Calculations on Pt on Si's site next to Sn on Si's site in diamond cubic Si (space group Fd-3m) (charge +1, spin 1/2, about Cs symmetry) with r2SCAN on HSE06 geometries yield a net spin on all the Pt atoms of 0.17 electrons, a net spin on all the Si atoms of 0.82 electrons and a net spin on all the Sn atoms of 0.01 electrons.